| compound | system | method | remark | net Bader charge on the Y atom [e] | total Bader charge on the ligands [e] | outward movement of the Y atom [Å] | shortest bond distance from the Y atom to the surface [Å] | remaining back-bond count of the Y atom to the surface |
|---|---|---|---|---|---|---|---|---|
| YF3(010) | top Y atom (originally bonded to 8 F) carrying 1 Me2amd (the surface has 1 F fewer; Me2amd = N,N'-dimethylacetamidinate), 1.66 nm² cell | r²SCAN+rVV10 | - | 2.37 | -0.64 | 0.05 | 2.26 | 7 |
| clean bixbyite Y2O3(111) | top Y atom (originally bonded to 5 O) carrying 1 tfac (the surface has 1 H on its O atoms; tfac = trifluoroacetylacetonate), simulation cell with a 1.94 nm² cross-section parallel to the surface | r²SCAN+rVV10 | a state may be metastable | 2.21 | -0.92 | 0.03 | 2.15 | 5 |